Computed values

formula & space group & functional & remark & result \\
\hline
Tl3TaS4 & I-43m & r2SCAN meta-GGA & - & static permittivity 18.3 \\
LiHTe & Ama2 & optPBE-vdW & without LO-TO splitting & top optical phonon 1986 cm⁻¹ \\